compound, symmetry, functional, electronic specific heat coefficient γ calculated with r2SCAN [mJ/(mol K²)]
HfTa6Mo5, Immm, r2SCAN with the coupling to phonons, 31.24
ErThCo, P2_1/m, r2SCAN with the coupling to phonons, 6.26
Pr3In2Sn3, Cmcm, r2SCAN with the coupling to phonons, 7.12
LaRhSi, P213, r2SCAN with the coupling to phonons, 2.73
Rh8Ir, I4/mmm, r2SCAN with the coupling to phonons, 34.98
Ru7B3, P6_3mc, r2SCAN with the coupling to phonons, 43.51
V2BC, Cmcm, r2SCAN with the coupling to phonons, 7.28
ZrSi2-type HfSi2, -, r2SCAN with the coupling to phonons, 1.90
monoclinic Nb6C5, C2/m, r2SCAN with the coupling to phonons, 14.63
AuSb3, R-3m, r2SCAN with the coupling to phonons, 9.01
Hf4GaC2, Cmcm, r2SCAN with the coupling to phonons, 9.53
Pr2Cu2Sn3, Cmcm, r2SCAN with the coupling to phonons, 4.83
Hf4PdAg, P4/mmm, r2SCAN with the coupling to phonons, 13.57
NaAu4In2, I4/mmm, r2SCAN with the coupling to phonons, 8.06
Pt5Ge, C2/m, r2SCAN with the coupling to phonons, 11.95
YAuZn11, C2/m, r2SCAN with the coupling to phonons, 10.70